Calculated properties

formula & symmetry & case & method & remark & result \\
\hline
bilayer of a-SiO$_{2}$ on top of a-InGaZnO$_{4}$ & - & In atom (bonded to 4 O at 2.08 to 2.14 Å and 1 Cl at 2.57 Å; bonded to the added Cl; 0.6 Å into the amorphous InGaZnO4 from the interface) at an O vacancy with added Cl (charge +1; 1.5 Å into the amorphous InGaZnO4 from the interface) in a stack & r2SCAN ΔSCF on HSE06 geometries & atoms' shifts narrowly missed their lab check; one small model of the interface; a final state kept from drawing electrons into an empty level & core-level In 3d binding-energy shift (relative to the mean line inside the amorphous InGaZnO4 without the defect) 1.75 eV \\
amorphous In2O3 & - & In atom (neighbours O at 2.14, 2.14, 2.16, 2.18 and 2.34 Å; H at 2.04 Å; nearest metal In at 3.14 Å; 2.04 Å from the defect) at an O vacancy holding one H (charge +1; as H on metal; the missing O was bonded to 4 In; nearest metals In at 2.2 Å, In at 2.3 Å, In at 2.3 Å, In at 2.6 Å and In at 3.9 Å) & LAK ΔSCF on r2SCAN geometries & not checked against measurements; a learned potential made the glass; without the cell's charged background, about 0.2 eV higher per unit of positive charge & core-level In 3d binding-energy shift (relative to its element's mean in the defect-free film) 0.13 eV \\
wurtzite GaN & P63mc & In on Ga's site next to Zn on Ga's site, charge -1, atom: In with 4 N at 2.08 to 2.12 Å, part of the defect & HSE06 ΔSCF on r2SCAN geometries & such values missed their lab check, which had only other elements & core-level In 3d binding-energy shift (relative to In on Ga's site at charge 0) -0.49 eV \\
In-Zn-O in the amorphous phase (In:Zn at. ratio 5:1) & - & In atom (with a share of the trapped electrons; neighbours O at 2.05, 2.19 and 2.34 Å; nearest metal In at 2.97 Å; 2.4 Å from the defect) at interstitial H (charge -1; as a hydroxyl; nearest metals Zn at 2.2 Å, In at 2.4 Å, In at 2.5 Å, In at 2.7 Å and In at 3.1 Å) & LAK ΔSCF on r2SCAN geometries & not checked against measurements; a learned potential made the glass; the structure isn't a minimum in HSE06; it may ionize in a larger cell; metals trap two of the electrons, and in HSE06 such forms are almost never as stable as charge +1; includes a lasting rearrangement of the glass; without the cell's charged background, about 0.2 eV higher per unit of positive charge & core-level In 3d binding-energy shift (relative to its element's mean in the defect-free film) -0.28 eV \\